First-principles data

Q: What does r2SCAN give for Ba(N3)2 (space group P21/m)?
A: The average partial charge on barium by Bader partitioning is 1.66 e and the average partial charge on nitrogen by Bader partitioning is -0.28 e.

Task: estimate the r2SCAN result for Sr4Au3Ge (space group Pmm2).
Answer: real permittivity ε′ at 633 nm -2.4 and imaginary relative permittivity (2nk) at 633 nm 10

Task: estimate the r²SCAN+rVV10 result for Ba6 Se4 Te1 (space group Cmcm, no. 63).
Answer: V_zz at the Te nucleus 7.51 ×10²¹ V/m² and asymmetry parameter of the electric field gradient at Te 0.63

Q: What does r2SCAN give for Hf1 Ir2 Sr1 Ti1 (space group I-4m2, no. 119)?
A: The V/N is 21 Å^3/atom.

Task: estimate the r2SCAN result for Cu2O3 (space group Cmmm).
Answer: number of electrons in occupied 3d states per Cu atom 9.0, E_F-referenced center of mass of the occupied Cu 3d partial DOS -3.52 eV, number of electrons in occupied 2p states per O atom 4.9 and E_F-referenced center of mass of the occupied O 2p partial DOS -3.76 eV

Task: estimate the r2SCAN result for YbBiGeO5 (space group Pbca).
Answer: total magnetic moment per atom 0.0 μB/atom

Q: What does r2SCAN give for O3 Pb1 Zr1 (space group P4mm, no. 99)?
A: The electron eff. mass (ab plane) is 0.41 m₀ and the electron effective mass along the c axis is 0.27 m₀.

Q: What does r2SCAN give for Ir2 Mg1 Nb2 (space group P4/mbm, no. 127)?
A: The DOS(E_F) (with SOC) is 0.60 per eV per atom and the atomization energy per atom with SOC is 5.90 eV atom⁻¹.